- LaSbAs2O8 in I-4: DFT-r2SCAN (remark: doubtful: the cell and its end members may not have kept one structure) mixing energy relative to LaAsO4 and SbAsO4 in the I41/a structure 10.06 meV/atom